Relaxed structures from a DFT study of N on Si's site at the C core of the basal 30° Shockley partial in SiC (P63mc)

They can include metastable forms and reference structures, such as a clean host or a free molecule. Learned potentials proposed many of the starting structures, and made any amorphous part.

The defect in the dipole's cell (C448NSi447, charge +1), relaxed in r2SCAN:
896
Lattice="19.1785 -20.1684 -0.681 18.2296 20.1684 0.7312 0 0 12.3107" pbc="T T T"
Si 11.858 0.259 0.035
Si 20.813 -2.199 0.13
C 15.376 -0.332 0.076
C 17.27 -17.957 0.193
Si 20.833 -17.331 0.198
C 20.892 -5.352 0.239
Si 19.102 -4.728 0.225
C 13.678 -2.86 0.239
C 19.044 -2.833 0.153
C 24.429 -2.8 0.184
Si 15.46 -2.219 0.172
Si 26.207 -2.137 0.196
C 15.552 -15.433 0.285
C 20.888 -15.442 0.25
Si 19.113 -14.808 0.26
C 19.141 -12.912 0.29
C 24.502 -12.928 0.315
Si 15.584 -12.287 0.323
Si 20.925 -12.289 0.291
C 15.59 -10.399 0.321
C 20.931 -10.397 0.301
Si 17.367 -9.77 0.3
Si 22.713 -9.762 0.323
C 17.356 -7.875 0.281
C 22.704 -7.861 0.316
Si 15.577 -7.258 0.295
Si 20.917 -7.243 0.282
C 15.547 -5.369 0.263
Si 13.765 -4.753 0.302
Si 24.472 -4.696 0.277
C 13.805 -12.902 0.363
C 10.257 -10.385 0.425
C 26.288 -10.405 0.384
Si 12.036 -9.771 0.372
C 12.031 -7.884 0.351
Si 10.256 -7.275 0.41
Si 26.284 -7.212 0.392
C 10.251 -5.388 0.406
C 26.279 -5.3 0.358
Si 10.216 -2.311 0.365
Si 28.071 -9.769 0.451
C 28.066 -7.857 0.478
Si 8.474 -4.78 0.508
Si 29.895 -4.699 0.544
C 31.674 -5.351 0.598
C 8.476 -2.903 0.572
C 29.941 -2.802 0.604
Si 8.655 0.249 0.598
C 3.23 -2.844 0.669
Si 5.004 -2.218 0.661
Si 31.755 -2.192 0.692
C 5.071 -0.327 0.758
C 31.881 -0.297 0.838
Si 3.32 0.314 0.784
Si 35.421 0.321 0.84
Si 30.142 0.344 0.911
C 3.426 2.203 0.877
Si 7.049 2.787 0.943
C 8.851 2.107 0.993
C 30.202 2.243 1.025
Si 33.739 2.845 0.962
C 7.091 4.682 0.999
Si 5.303 5.338 0.967
Si 7.112 7.86 1.041
Si 28.479 2.972 1.142
Si 10.698 5.295 1.124
Si 32.017 5.375 1.069
C 10.689 7.208 1.125
C 28.49 4.829 1.163
Si 26.71 5.422 1.24
C 26.708 7.301 1.231
Si 12.472 7.851 1.206
Si 28.488 7.906 1.171
C 12.465 9.75 1.216
Si 24.928 10.404 1.226
C 24.934 12.291 1.221
Si 12.473 12.922 1.25
C 24.996 2.254 1.315
C 12.496 4.679 1.258
C 23.181 4.755 1.322
Si 16.077 5.349 1.327
Si 21.404 5.374 1.342
C 16.052 7.244 1.284
C 21.384 7.267 1.31
Si 17.828 7.876 1.305
Si 23.154 7.899 1.285
C 17.819 9.765 1.294
C 23.152 9.781 1.267
Si 14.249 10.389 1.263
Si 19.597 10.4 1.294
C 14.254 12.289 1.284
C 19.606 12.294 1.303
Si 17.829 12.915 1.311
Si 23.16 12.911 1.271
C 17.856 14.805 1.343
C 23.181 14.797 1.303
Si 16.083 15.438 1.342
Si 21.413 15.432 1.341
Si 25.071 0.353 1.436
C 14.337 2.189 1.422
C 19.702 2.215 1.426
Si 12.524 2.786 1.356
Si 17.916 2.837 1.425
Si 23.222 2.866 1.371
C 17.864 4.725 1.357
C 16.136 17.334 1.403
Si 17.925 17.964 1.421
C 23.339 -0.297 1.525
Si 19.802 0.32 1.531
C 18.004 19.859 1.5
C 18.049 -0.322 1.568
Si 14.445 0.301 1.594
C 19.931 -17.959 1.723
Si 18.166 -17.328 1.741
C 16.369 -2.845 1.714
C 21.725 -2.822 1.691
Si 18.137 -2.21 1.675
Si 23.498 -2.181 1.687
C 12.649 -0.352 1.683
C 18.215 -15.439 1.794
Si 16.446 -14.805 1.823
Si 21.791 -14.814 1.798
C 21.818 -12.915 1.828
Si 18.251 -12.289 1.833
C 18.258 -10.4 1.837
Si 20.038 -9.767 1.837
C 14.693 -7.879 1.843
C 20.027 -7.87 1.822
Si 18.245 -7.252 1.813
C 18.217 -5.362 1.774
C 23.579 -5.334 1.818
Si 16.433 -4.739 1.784
Si 21.779 -4.717 1.772
C 27.206 -2.721 1.816
Si 12.82 -2.23 1.798
C 16.47 -12.911 1.853
Si 12.924 -12.274 1.912
Si 23.606 -12.293 1.851
C 12.927 -10.394 1.903
C 23.609 -10.396 1.868
Si 14.702 -9.771 1.864
Si 25.393 -9.76 1.914
C 25.387 -7.848 1.92
Si 12.914 -7.267 1.88
Si 23.596 -7.23 1.86
C 12.891 -5.378 1.861
Si 11.115 -4.762 1.939
Si 27.19 -4.655 1.904
C 11.066 -2.835 1.943
Si 9.366 -9.77 1.972
C 9.365 -7.888 1.956
Si 7.59 -7.274 2.024
Si 28.966 -7.225 2.035
C 7.599 -5.397 2.052
C 28.975 -5.319 2.052
Si 5.838 -4.749 2.113
Si 7.653 -2.253 2.146
Si 29.052 -2.159 2.144
Si 32.583 -4.723 2.162
C 5.875 -2.854 2.178
C 32.635 -2.825 2.23
Si 2.352 -2.207 2.223
C 7.823 -0.366 2.204
Si 34.435 -2.201 2.27
C 2.421 -0.313 2.301
Si 0.666 0.32 2.321
Si 6.019 0.292 2.286
Si 27.634 0.55 2.348
C 34.523 -0.306 2.369
Si 32.763 0.329 2.404
C 6.124 2.175 2.449
Si 4.341 2.822 2.433
C 29.273 -0.293 2.455
C 32.845 2.22 2.497
C 4.394 4.713 2.49
Si 9.781 2.729 2.624
Si 31.092 2.861 2.566
C 9.79 4.644 2.627
C 31.125 4.752 2.614
Si 8 5.31 2.562
C 8.008 7.22 2.586
C 27.619 2.37 2.705
Si 29.37 5.419 2.694
C 29.376 7.298 2.702
Si 9.792 7.849 2.654
C 9.787 9.753 2.68
Si 11.57 10.391 2.746
Si 25.851 2.919 2.824
C 25.827 4.794 2.798
Si 13.395 5.329 2.8
Si 24.054 5.399 2.845
C 13.375 7.229 2.761
C 24.043 7.285 2.821
Si 15.154 7.865 2.811
Si 20.494 7.885 2.847
Si 25.818 7.907 2.777
C 15.145 9.758 2.808
C 20.487 9.772 2.831
C 25.816 9.784 2.758
Si 16.926 10.394 2.831
Si 22.263 10.404 2.811
C 11.57 12.298 2.773
C 16.934 12.291 2.845
C 22.272 12.294 2.814
Si 15.154 12.915 2.833
Si 20.497 12.916 2.842
C 11.606 2.136 2.897
C 22.353 2.231 2.929
Si 15.239 2.825 2.949
C 15.19 4.712 2.867
C 20.526 4.737 2.893
Si 18.745 5.361 2.889
C 18.721 7.255 2.85
C 15.181 14.807 2.865
C 20.522 14.804 2.875
Si 18.752 15.436 2.892
C 18.802 17.33 2.95
C 26.052 -0.247 2.989
Si 22.443 0.336 3.044
C 17.035 2.206 2.974
Si 20.575 2.848 2.951
C 15.397 -0.334 3.123
C 20.694 -0.311 3.089
Si 17.146 0.312 3.083
C 19.039 -2.833 3.23
Si 15.487 -2.221 3.248
Si 20.809 -2.199 3.208
C 17.271 -17.957 3.271
Si 20.835 -17.332 3.274
C 20.888 -15.442 3.328
Si 19.113 -14.808 3.337
C 15.56 -5.375 3.34
C 20.891 -5.353 3.318
Si 19.1 -4.728 3.302
C 13.737 -2.867 3.318
C 24.445 -2.787 3.26
Si 26.235 -2.118 3.28
Si 11.789 0.26 3.289
C 15.553 -15.433 3.362
C 13.806 -12.902 3.44
C 19.14 -12.913 3.367
C 24.499 -12.923 3.392
Si 15.585 -12.288 3.399
Si 20.925 -12.289 3.368
C 15.592 -10.403 3.397
C 20.931 -10.398 3.379
Si 12.037 -9.775 3.449
Si 17.369 -9.772 3.377
Si 22.713 -9.763 3.401
C 12.033 -7.891 3.429
C 17.36 -7.878 3.357
C 22.703 -7.862 3.394
Si 15.583 -7.262 3.372
Si 20.916 -7.244 3.36
C 26.281 -5.3 3.434
Si 13.783 -4.76 3.376
Si 24.477 -4.69 3.354
C 10.256 -10.385 3.502
C 26.288 -10.404 3.462
Si 28.071 -9.769 3.529
Si 10.255 -7.287 3.482
Si 26.285 -7.212 3.469
C 10.249 -5.412 3.487
C 28.067 -7.857 3.555
Si 8.477 -4.79 3.591
Si 29.894 -4.7 3.627
Si 10.221 -2.31 3.599
C 31.673 -5.352 3.677
C 8.474 -2.915 3.664
C 3.225 -2.843 3.747
C 29.937 -2.804 3.694
Si 4.998 -2.219 3.735
Si 31.75 -2.187 3.776
C 5.083 -0.325 3.802
Si 3.327 0.314 3.841
Si 8.59 0.269 3.845
C 31.861 -0.293 3.934
Si 35.424 0.321 3.919
Si 30.102 0.352 4.006
C 3.428 2.202 3.952
Si 7.033 2.806 4.027
Si 33.74 2.846 4.039
Si 5.298 5.345 4.045
C 8.811 2.14 4.088
C 30.204 2.241 4.109
C 7.081 4.695 4.077
Si 32.018 5.375 4.146
Si 7.11 7.861 4.119
C 10.215 -0.502 4.156
Si 28.474 2.928 4.229
C 28.485 4.805 4.244
Si 10.7 5.298 4.198
C 10.69 7.21 4.201
Si 28.487 7.908 4.249
C 12.502 4.686 4.33
Si 26.712 5.417 4.318
C 26.709 7.299 4.309
Si 12.473 7.851 4.284
C 12.465 9.751 4.295
C 23.151 9.78 4.345
Si 14.249 10.389 4.341
Si 24.927 10.402 4.306
C 24.932 12.286 4.302
Si 12.473 12.922 4.327
Si 23.16 12.911 4.35
C 24.996 2.263 4.389
Si 12.538 2.798 4.425
Si 23.223 2.867 4.446
C 17.863 4.725 4.436
C 23.181 4.756 4.399
Si 16.075 5.348 4.406
Si 21.404 5.374 4.419
C 16.051 7.244 4.362
C 21.384 7.267 4.387
Si 17.828 7.876 4.383
Si 23.154 7.899 4.362
C 17.819 9.765 4.372
Si 19.598 10.4 4.372
C 14.254 12.29 4.362
C 19.607 12.294 4.381
Si 17.83 12.915 4.39
C 17.858 14.805 4.422
C 23.179 14.795 4.382
Si 16.084 15.438 4.42
Si 21.413 15.432 4.419
Si 25.111 0.37 4.497
C 14.356 2.191 4.493
C 19.701 2.216 4.506
Si 17.914 2.836 4.504
C 16.139 17.333 4.482
Si 17.929 17.964 4.501
C 23.359 -0.288 4.585
Si 19.795 0.321 4.611
C 18.006 19.859 4.58
C 12.847 -0.367 4.74
C 18.036 -0.32 4.65
Si 14.537 0.3 4.656
C 19.935 -17.96 4.801
Si 18.168 -17.33 4.819
Si 21.781 -4.716 4.848
C 16.378 -2.843 4.801
C 21.728 -2.819 4.765
Si 18.141 -2.208 4.758
Si 23.503 -2.173 4.759
C 18.216 -15.44 4.872
Si 16.446 -14.806 4.902
Si 21.788 -14.81 4.877
C 16.47 -12.911 4.931
C 21.817 -12.913 4.906
Si 18.251 -12.29 4.911
Si 23.605 -12.293 4.93
C 18.259 -10.401 4.916
C 23.609 -10.396 4.947
Si 14.708 -9.779 4.942
Si 20.038 -9.768 4.915
C 14.706 -7.894 4.92
C 20.028 -7.871 4.9
Si 18.246 -7.253 4.891
Si 23.597 -7.23 4.936
C 12.928 -5.42 4.937
C 18.22 -5.364 4.853
C 23.58 -5.334 4.892
Si 16.437 -4.739 4.864
C 27.197 -2.731 4.897
Si 12.879 -2.258 4.869
Si 12.924 -12.275 4.989
C 12.929 -10.396 4.981
Si 25.393 -9.76 4.992
C 9.366 -7.889 5.036
C 25.387 -7.848 4.997
Si 12.932 -7.29 4.955
Si 11.159 -4.842 5.014
Si 27.188 -4.658 4.982
C 11.174 -3.008 5.019
Si 9.366 -9.771 5.051
Si 7.591 -7.276 5.104
Si 28.965 -7.226 5.113
C 7.595 -5.4 5.133
C 28.973 -5.322 5.13
Si 5.832 -4.754 5.192
Si 32.584 -4.724 5.238
Si 7.601 -2.243 5.214
Si 29.022 -2.148 5.223
C 5.852 -2.867 5.258
C 32.64 -2.828 5.305
Si 2.366 -2.208 5.307
Si 34.436 -2.201 5.346
C 7.615 -0.353 5.303
C 2.443 -0.313 5.378
C 34.529 -0.306 5.443
Si 0.676 0.318 5.399
Si 5.928 0.307 5.376
C 29.161 -0.262 5.516
Si 32.774 0.33 5.473
C 6.1 2.189 5.529
Si 4.331 2.834 5.513
C 32.849 2.221 5.574
Si 31.096 2.864 5.64
C 4.388 4.721 5.567
Si 8.001 5.312 5.638
Si 9.798 2.744 5.686
C 9.796 4.652 5.703
C 31.127 4.753 5.691
C 8.008 7.221 5.664
Si 9.793 7.848 5.732
C 27.59 2.374 5.778
Si 29.371 5.421 5.763
C 13.373 7.224 5.841
C 29.377 7.299 5.776
C 9.787 9.752 5.758
C 25.816 9.784 5.837
Si 11.57 10.391 5.824
C 10.244 -0.507 5.891
Si 25.836 2.93 5.899
C 15.187 4.711 5.949
C 25.821 4.8 5.877
Si 13.392 5.322 5.883
Si 24.051 5.402 5.922
C 18.722 7.256 5.928
C 24.042 7.287 5.899
Si 15.153 7.864 5.89
Si 20.494 7.886 5.924
Si 25.817 7.906 5.854
C 15.144 9.757 5.886
C 20.488 9.773 5.909
Si 16.926 10.393 5.908
Si 22.264 10.405 5.89
C 11.57 12.298 5.851
C 16.934 12.29 5.923
C 22.274 12.296 5.894
Si 15.154 12.914 5.91
Si 20.499 12.917 5.922
C 15.182 14.806 5.942
C 25.946 -0.284 6.046
C 11.636 2.15 5.953
C 22.358 2.231 6.007
Si 15.235 2.823 6.029
Si 20.577 2.848 6.029
C 20.527 4.737 5.97
Si 18.746 5.361 5.967
C 20.526 14.805 5.956
Si 18.755 15.437 5.972
C 18.809 17.332 6.033
Si 22.455 0.336 6.112
Si 27.589 0.554 6.141
C 17.032 2.206 6.056
C 15.393 -0.331 6.236
C 20.703 -0.311 6.163
Si 11.871 0.266 6.188
Si 17.146 0.313 6.182
C 17.271 -17.957 6.349
C 19.047 -2.833 6.309
C 24.429 -2.8 6.338
Si 15.497 -2.218 6.34
Si 20.815 -2.199 6.285
Si 20.835 -17.332 6.354
C 15.552 -15.434 6.441
C 20.888 -15.442 6.406
Si 19.113 -14.809 6.416
C 19.141 -12.913 6.446
Si 20.925 -12.289 6.447
C 17.362 -7.879 6.437
Si 15.585 -7.264 6.449
Si 20.917 -7.244 6.437
C 15.563 -5.377 6.42
C 20.894 -5.353 6.395
Si 19.104 -4.729 6.38
Si 24.471 -4.696 6.432
C 13.745 -2.869 6.415
Si 26.207 -2.137 6.351
C 13.805 -12.903 6.518
C 24.501 -12.928 6.47
Si 15.585 -12.289 6.479
C 15.592 -10.403 6.478
C 20.931 -10.398 6.457
C 26.288 -10.405 6.54
Si 12.038 -9.777 6.528
Si 17.37 -9.773 6.455
Si 22.713 -9.763 6.479
C 12.034 -7.893 6.507
C 22.705 -7.861 6.472
Si 26.284 -7.212 6.548
C 26.279 -5.3 6.514
Si 13.786 -4.763 6.457
Si 10.24 -2.3 6.481
C 10.257 -10.389 6.58
Si 28.071 -9.769 6.607
C 28.066 -7.857 6.633
Si 10.255 -7.292 6.567
C 10.252 -5.417 6.569
Si 8.487 -4.782 6.654
Si 29.895 -4.699 6.7
C 8.5 -2.9 6.705
Si 8.67 0.261 6.745
C 31.674 -5.351 6.754
C 3.245 -2.843 6.84
C 29.94 -2.802 6.76
Si 5.028 -2.22 6.831
Si 31.755 -2.192 6.847
C 5.081 -0.328 6.915
Si 3.327 0.312 6.94
C 31.88 -0.297 6.994
Si 35.421 0.321 6.996
C 3.428 2.201 7.033
Si 30.142 0.344 7.066
C 8.846 2.117 7.144
Si 7.048 2.79 7.095
Si 33.739 2.845 7.118
Si 5.302 5.339 7.121
C 30.202 2.243 7.181
C 7.09 4.684 7.153
Si 32.017 5.374 7.224
Si 7.111 7.859 7.197
Si 28.479 2.972 7.297
C 28.49 4.829 7.318
Si 10.696 5.291 7.281
C 10.689 7.205 7.282
Si 28.488 7.904 7.326
C 12.493 4.671 7.418
Si 26.709 5.421 7.396
C 16.052 7.244 7.44
C 26.708 7.3 7.387
Si 12.472 7.85 7.363
Si 23.154 7.899 7.44
C 12.465 9.75 7.373
C 17.819 9.765 7.449
C 23.152 9.781 7.423
Si 14.249 10.388 7.418
Si 19.597 10.4 7.45
Si 24.928 10.404 7.386
C 14.254 12.289 7.439
C 24.935 12.292 7.386
Si 12.473 12.922 7.405
Si 23.162 12.912 7.432
C 24.997 2.254 7.47
Si 12.518 2.772 7.51
Si 23.222 2.866 7.526
C 17.864 4.726 7.514
C 23.181 4.754 7.477
Si 16.077 5.349 7.483
Si 21.404 5.374 7.498
C 21.385 7.267 7.465
Si 17.828 7.876 7.46
C 19.606 12.294 7.458
Si 17.829 12.915 7.467
C 17.856 14.805 7.499
C 23.187 14.799 7.469
Si 16.083 15.438 7.497
Si 21.418 15.432 7.502
Si 25.072 0.353 7.592
C 14.336 2.184 7.577
C 19.703 2.216 7.583
Si 17.917 2.838 7.581
C 16.137 17.334 7.559
Si 17.926 17.964 7.578
C 18.055 -0.322 7.726
C 23.339 -0.297 7.68
Si 14.457 0.299 7.749
Si 19.805 0.321 7.688
C 18.005 19.859 7.656
C 21.726 -2.822 7.848
Si 18.149 -2.209 7.837
Si 23.499 -2.181 7.843
C 12.664 -0.363 7.831
C 19.932 -17.959 7.878
Si 18.166 -17.328 7.896
C 18.216 -15.439 7.95
C 18.222 -5.364 7.932
Si 16.441 -4.74 7.942
Si 21.78 -4.717 7.928
C 16.388 -2.846 7.882
Si 12.851 -2.231 7.949
Si 16.446 -14.805 7.98
Si 21.793 -14.815 7.954
C 16.471 -12.911 8.01
C 21.819 -12.917 7.984
Si 18.252 -12.29 7.989
Si 23.607 -12.295 8.007
C 18.259 -10.401 7.994
C 23.61 -10.398 8.025
Si 14.704 -9.773 8.019
Si 20.038 -9.768 7.993
C 14.696 -7.881 7.998
C 20.029 -7.871 7.978
Si 12.918 -7.273 8.032
Si 18.247 -7.253 7.969
Si 23.596 -7.23 8.016
C 12.899 -5.384 8.014
C 23.579 -5.334 7.973
C 11.113 -2.88 8.031
C 27.206 -2.721 7.971
Si 12.924 -12.276 8.068
C 12.928 -10.396 8.059
Si 9.364 -9.777 8.127
Si 25.393 -9.761 8.07
C 9.364 -7.898 8.113
C 25.387 -7.849 8.075
Si 11.121 -4.78 8.09
Si 27.19 -4.655 8.059
Si 7.598 -7.266 8.185
Si 28.965 -7.225 8.19
C 7.62 -5.373 8.218
C 28.975 -5.319 8.207
Si 5.855 -4.745 8.275
Si 32.582 -4.723 8.317
Si 7.743 -2.235 8.298
Si 29.052 -2.159 8.3
C 5.944 -2.851 8.36
C 32.634 -2.825 8.385
Si 2.355 -2.207 8.38
Si 34.433 -2.201 8.425
C 7.837 -0.36 8.352
Si 6.024 0.289 8.439
C 2.422 -0.313 8.456
C 34.522 -0.306 8.524
Si 0.667 0.319 8.476
Si 27.634 0.55 8.503
C 29.273 -0.293 8.61
Si 32.762 0.329 8.559
C 6.131 2.171 8.604
Si 4.344 2.82 8.589
C 4.397 4.711 8.645
C 32.845 2.22 8.652
Si 31.092 2.861 8.722
Si 8.002 5.304 8.716
C 8.008 7.215 8.742
Si 9.779 2.712 8.773
C 9.79 4.631 8.784
C 31.125 4.751 8.77
Si 29.37 5.419 8.849
Si 9.792 7.846 8.81
C 9.787 9.751 8.836
C 27.619 2.37 8.86
C 13.374 7.224 8.917
C 29.376 7.298 8.858
Si 25.817 7.904 8.932
C 25.816 9.781 8.915
Si 11.569 10.39 8.902
C 11.569 12.298 8.929
Si 25.851 2.919 8.98
C 15.189 4.71 9.022
C 20.526 4.737 9.049
C 25.827 4.793 8.953
Si 13.393 5.323 8.956
Si 18.745 5.361 9.045
Si 24.054 5.398 9
C 18.721 7.255 9.006
C 24.043 7.284 8.977
Si 15.154 7.864 8.967
Si 20.494 7.885 9.002
C 15.144 9.757 8.963
C 20.487 9.772 8.987
Si 16.926 10.393 8.986
Si 22.263 10.404 8.967
C 16.933 12.291 9
C 22.271 12.294 8.97
Si 15.153 12.914 8.988
Si 20.497 12.915 8.998
C 15.18 14.807 9.02
C 20.522 14.803 9.032
Si 18.752 15.436 9.048
C 26.052 -0.247 9.145
C 11.587 2.09 9.056
C 17.033 2.205 9.129
C 22.354 2.231 9.085
Si 15.237 2.823 9.104
Si 20.575 2.848 9.107
C 18.803 17.33 9.107
C 20.695 -0.311 9.246
Si 17.149 0.311 9.24
Si 22.444 0.336 9.201
C 15.398 -0.336 9.281
C 17.27 -17.956 9.426
Si 20.835 -17.332 9.429
C 19.044 -2.833 9.391
C 24.446 -2.787 9.415
Si 15.491 -2.22 9.408
Si 20.812 -2.198 9.366
Si 26.235 -2.117 9.435
Si 11.78 0.19 9.421
C 15.553 -15.433 9.518
C 20.889 -15.442 9.483
Si 19.113 -14.809 9.493
C 19.141 -12.913 9.523
C 24.503 -12.93 9.548
Si 20.925 -12.29 9.524
C 20.931 -10.398 9.535
Si 17.368 -9.771 9.533
C 17.359 -7.877 9.513
C 22.704 -7.863 9.55
Si 15.581 -7.26 9.527
Si 20.917 -7.244 9.516
C 15.557 -5.373 9.496
C 20.892 -5.353 9.474
Si 13.781 -4.756 9.529
Si 19.102 -4.729 9.46
Si 24.478 -4.69 9.509
C 13.733 -2.864 9.477
C 13.806 -12.902 9.596
Si 15.585 -12.287 9.556
C 15.591 -10.4 9.555
C 26.288 -10.406 9.618
Si 12.038 -9.776 9.605
Si 22.713 -9.764 9.556
C 12.035 -7.891 9.583
Si 10.257 -7.3 9.633
Si 26.285 -7.212 9.624
C 10.256 -5.425 9.627
C 26.281 -5.3 9.59
C 10.257 -10.385 9.659
Si 28.071 -9.77 9.684
C 28.067 -7.857 9.71
C 31.673 -5.352 9.832
Si 8.526 -4.768 9.751
Si 29.894 -4.7 9.782
C 29.936 -2.804 9.85
C 3.236 -2.842 9.9
C 8.689 -2.834 9.866
Si 5.013 -2.215 9.886
Si 31.749 -2.187 9.931
N 10.128 -2.276 9.993
C 5.085 -0.324 9.955
Si 8.577 0.215 10.001
Si 3.327 0.314 9.995
C 31.86 -0.293 10.09
Si 35.423 0.321 10.074
C 3.429 2.202 10.107
Si 30.102 0.352 10.161
C 8.839 2.088 10.247
Si 7.044 2.784 10.183
Si 33.739 2.846 10.195
C 7.091 4.678 10.233
Si 5.303 5.337 10.2
C 10.161 -0.711 10.338
C 30.204 2.241 10.265
Si 32.018 5.375 10.302
Si 7.112 7.858 10.274
Si 28.474 2.928 10.384
C 28.486 4.805 10.4
Si 10.698 5.29 10.353
C 10.69 7.205 10.356
Si 12.472 7.849 10.439
Si 28.487 7.907 10.405
C 12.465 9.749 10.45
C 24.996 2.263 10.545
C 12.498 4.672 10.482
Si 26.712 5.416 10.474
C 16.051 7.243 10.517
C 21.384 7.267 10.543
C 26.709 7.298 10.465
Si 17.828 7.876 10.538
Si 23.154 7.899 10.517
C 17.818 9.765 10.527
C 23.152 9.781 10.5
Si 14.248 10.388 10.496
Si 19.597 10.399 10.527
Si 24.928 10.404 10.46
C 14.254 12.289 10.517
C 19.605 12.293 10.536
C 24.934 12.29 10.456
Si 12.472 12.922 10.483
Si 17.828 12.915 10.544
Si 23.16 12.911 10.503
C 23.182 14.796 10.534
C 14.35 2.186 10.647
Si 12.53 2.778 10.58
Si 23.223 2.867 10.602
C 17.863 4.724 10.591
C 23.181 4.755 10.554
Si 16.075 5.347 10.561
Si 21.404 5.374 10.575
C 17.856 14.805 10.577
Si 16.083 15.438 10.575
Si 21.415 15.432 10.573
C 16.137 17.333 10.636
C 23.36 -0.288 10.741
Si 25.111 0.37 10.652
C 19.7 2.215 10.661
Si 17.913 2.835 10.66
Si 17.926 17.964 10.655
C 18.005 19.859 10.734
C 18.034 -0.321 10.807
Si 14.528 0.299 10.806
Si 19.794 0.32 10.767
C 21.73 -2.819 10.923
Si 18.137 -2.209 10.915
Si 23.504 -2.173 10.915
C 12.825 -0.364 10.884
C 19.934 -17.96 10.956
Si 18.167 -17.329 10.974
C 18.216 -15.439 11.027
Si 21.789 -14.81 11.032
Si 18.244 -7.252 11.047
C 18.216 -5.362 11.01
C 23.58 -5.335 11.048
Si 16.432 -4.737 11.02
Si 21.782 -4.716 11.005
C 11.013 -2.927 11.035
C 16.371 -2.842 10.959
Si 12.824 -2.243 10.985
Si 16.446 -14.805 11.057
C 16.47 -12.91 11.087
C 21.818 -12.914 11.062
Si 12.924 -12.274 11.145
Si 18.251 -12.289 11.067
Si 23.607 -12.295 11.085
C 12.927 -10.393 11.137
C 18.258 -10.4 11.071
C 23.61 -10.398 11.102
Si 14.703 -9.772 11.097
Si 20.037 -9.767 11.07
Si 25.394 -9.76 11.147
C 14.695 -7.881 11.075
C 20.026 -7.871 11.056
Si 12.919 -7.273 11.11
Si 23.597 -7.23 11.091
C 12.899 -5.385 11.088
Si 11.117 -4.812 11.133
Si 27.188 -4.658 11.137
C 27.197 -2.731 11.052
Si 9.366 -9.769 11.207
C 9.368 -7.882 11.191
C 25.387 -7.848 11.153
Si 7.593 -7.268 11.253
Si 28.965 -7.226 11.268
C 7.605 -5.381 11.275
C 28.973 -5.322 11.286
Si 5.835 -4.755 11.341
Si 32.584 -4.724 11.394
C 5.87 -2.869 11.398
Si 7.616 -2.228 11.402
Si 29.023 -2.148 11.379
C 32.639 -2.828 11.46
Si 2.36 -2.207 11.454
Si 34.436 -2.201 11.501
C 7.6 -0.354 11.471
C 2.44 -0.312 11.531
Si 5.915 0.309 11.535
C 34.529 -0.306 11.598
Si 0.674 0.318 11.553
Si 32.774 0.331 11.628
C 29.162 -0.262 11.672
C 6.102 2.186 11.686
C 32.849 2.221 11.729
Si 4.332 2.834 11.669
C 4.389 4.719 11.723
Si 9.805 2.733 11.849
Si 31.096 2.864 11.796
C 31.126 4.753 11.846
Si 8.004 5.306 11.794
C 8.008 7.217 11.819
C 27.59 2.374 11.934
C 9.797 4.643 11.859
Si 29.371 5.422 11.918
C 29.377 7.3 11.932
Si 9.793 7.846 11.886
C 9.787 9.752 11.913
C 10.23 -0.547 12.022
C 25.821 4.8 12.033
Si 13.391 5.32 12.034
C 13.372 7.222 11.994
Si 15.153 7.863 12.044
Si 25.818 7.906 12.009
C 15.143 9.756 12.041
C 25.818 9.785 11.991
Si 11.569 10.39 11.979
Si 22.263 10.405 12.044
C 11.57 12.298 12.006
C 22.272 12.295 12.046
C 11.635 2.143 12.117
Si 25.836 2.93 12.055
C 15.187 4.709 12.102
C 20.527 4.736 12.126
Si 18.746 5.361 12.122
Si 24.051 5.402 12.078
C 18.722 7.255 12.083
C 24.042 7.288 12.054
Si 20.494 7.885 12.08
C 20.488 9.772 12.064
Si 16.925 10.393 12.063
C 16.933 12.29 12.078
Si 15.153 12.914 12.066
Si 20.497 12.916 12.075
C 15.181 14.806 12.098
C 20.523 14.804 12.107
Si 18.753 15.437 12.125
C 25.946 -0.284 12.201
C 17.029 2.204 12.211
C 22.357 2.231 12.162
Si 15.232 2.822 12.184
Si 20.577 2.848 12.184
C 18.805 17.332 12.183
C 20.702 -0.311 12.318
Si 17.136 0.31 12.336
Si 22.455 0.336 12.268
Si 27.589 0.554 12.296
